Compound & Space group & System & Method & Result \\
\hline
Sr$_2$SnNbO$_6$ & P4/mmm & - & optB88-vdW & mean atomic volume 14.0 Å³/atom \\
trigonal Se & P3$_1$21 & +1% biaxial strain in the (0001) plane & MACE-MPA-0+D3(BJ) (machine-learned potential) & lowest zone-center optical phonon frequency (negative if imaginary) 82.17 cm^-1 \\
Cd6S3Se2Te & Cm & -1% uniaxial strain along [001] & PET-OMat-S (machine-learned potential) & E(ε) − E(0) 0.356 meV/atom; σ$_{uniaxial}$ (tensile > 0) -0.389 GPa \\
LiAg3Pd2H4 & Amm2 & +2% uniaxial strain along [100], other dimensions held & GGA-PBE & average DOS within approximately ±0.2 eV of the Fermi level 0.130 states/eV per atom; E(ε) − E(0) 1.094 meV/atom; σ$_{uniaxial}$ (tensile > 0) 1.764 GPa \\